Computed values

Within WC, LiCaIrH₆ in F-43m, no. 216 is found to have a calculated band gap of 3.38 eV.
BAl2N3 in Cc (+2% biaxial strain in the (100) plane, other dimensions held) was studied in r2SCAN+D4, where its mean clamped-ion dielectric constant equals 4.543 and its n_avg (long-wavelength limit, mean over directions) equals 2.131.